Computed values

Compound	Space group	System	measured	Theory	Remark	Result
tetragonal SnSrZr₂O₆	P4/mmm, tetragonal	-	-	DFT-PBEsol	-	density 5.706 g/cm3; mean NN distance 2.234 Å; lattice parameter a 4.131 Å; lattice parameter c 8.268 Å; mean distance between the tin site and the 12 closest atoms 2.943 Å
hexagonal CoCuPt	P6₃/mmc, hexagonal	-	-	DFT-PBEsol	-	density 13.79 g/cm3; mean NN distance 2.451 Å; lattice parameter a 4.213 Å; lattice parameter c 4.975 Å; mean distance between the platinum site and the 11 closest atoms 2.606 Å
Sr2ScTaO6	Pmm2	-	-	DFT-PBE	-	density 6.035 g/cm3; mean NN distance 2.134 Å; lattice parameter a 4.069 Å; length of lattice vector b 8.229 Å; lattice parameter c 4.085 Å; mean distance between the strontium site and the 6 closest atoms 2.760 Å
tetragonal ordered SrZr₀.₅Hf₀.₅O₃	P4/mmm, tetragonal	-	-	DFT-PBE	-	density 6.233 g/cm3; mean NN distance 2.250 Å; lattice parameter a 4.161 Å; lattice parameter c 8.323 Å; mean distance between the hafnium site and the 6 closest atoms 2.078 Å
orthorhombic ordered GeS₀.₅Se₀.₂₅Te₀.₂₅	Pmm2, orthorhombic	-	-	rev-vdW-DF2	-	density 5.067 g/cm3; mean NN distance 2.504 Å; lattice parameter a 4.011 Å; length of lattice vector b 4.044 Å; lattice parameter c 11.34 Å; first-shell ⟨d⟩ at the Ge site 2.734 Å
trigonal ordered MgS₀.₅Te₀.₅	P3m1, trigonal	-	-	DFT-r2SCAN	-	density 3.114 g/cm3; mean NN distance 2.556 Å; lattice parameter a 4.286 Å; lattice parameter c 13.96 Å; mean distance between the magnesium site and the 4 closest atoms 2.630 Å
monoclinic Al₆N₅As	Cm, monoclinic	-	-	DFT-r2SCAN	-	density 3.555 g/cm3; mean NN distance 1.927 Å; lattice parameter a 17.05 Å; length of lattice vector b 3.240 Å; lattice parameter c 5.189 Å; β angle of the conventional unit cell 90.45 degrees
SnSi2	I4/mmm	-	-	DFT-r2SCAN	-	density 4.924 g/cm3; mean NN distance 2.637 Å; lattice parameter a 3.372 Å; lattice parameter c 10.37 Å; minimum nearest-neighbour distance for Sn 2.942 Å
trigonal SnPb₂SeTe₂	P3̄m1, trigonal	-	-	DFT-r2SCAN	-	density 7.460 g/cm3; mean NN distance 3.145 Å; lattice parameter a 4.499 Å; lattice parameter c 11.01 Å; mean distance between the lead site and the 6 closest atoms 3.183 Å
tetragonal Ga₅NSb₄	P4/mmm, tetragonal	-	-	DFT-r2SCAN	-	density 6.258 g/cm3; mean NN distance 2.532 Å; lattice parameter a 3.974 Å; lattice parameter c 14.28 Å; mean distance between the nitrogen site and the 10 closest atoms 2.885 Å
Sr2NiTeO6	P4/mcc	-	Sr2NiTeO6 (monoclinic distorted perovskite, C2/m): density 6.15 g/cm³ (X-ray density, X-ray diffraction)	DFT-PBE	not the ground state	density 5.869 g/cm3; mean NN distance 2.110 Å; lattice parameter a 5.633 Å; lattice parameter c 8.160 Å
Cs₂SnI₆ double perovskite	-	+1% biaxial strain in the (110) plane	-	DFT-PBE	-	density 4.300 g/cm3; mean NN distance 3.205 Å; shortest I–neighbor distance in the first coordination shell 2.911 Å; maximum first-shell I–neighbour separation r_max 2.915 Å; strain perpendicular to the (110) plane -0.650 %
PbZnSe2	P3m1	-	-	DFT-PBEsol	-	density 6.154 g/cm3; mean NN distance 2.560 Å; lattice parameter a 4.052 Å; lattice parameter c 8.172 Å; mean distance between the lead site and the 4 closest atoms 2.955 Å
tetragonal Pb₂SnNbO₆	P4/mmm, tetragonal	-	-	DFT-PBEsol	-	density 8.857 g/cm3; mean NN distance 2.182 Å; lattice parameter a 4.077 Å; lattice parameter c 8.144 Å; mean distance between the niobium site and the 6 closest atoms 2.016 Å
orthorhombic BiTaO₄	Cmmm, orthorhombic	-	BiTaO4 (phase not stated): density 9.149 g/cm³ (from XRD lattice parameters)	DFT-PBEsol	-	density 8.924 g/cm3; mean NN distance 2.037 Å; lattice parameter a 7.194 Å; length of lattice vector b 7.303 Å; lattice parameter c 3.216 Å; mean distance between the tantalum site and the 6 closest atoms 2.011 Å
CuRh2Se4	Fd-3m	+1.6% biaxial strain in the (001) plane	-	DFT-r2SCAN	-	density 6.994 g/cm3; mean NN distance 2.435 Å; shortest Rh–neighbor distance in the first coordination shell 2.487 Å; maximum first-shell Rh–neighbour separation r_max 2.501 Å; strain perpendicular to the (001) plane -1.680 %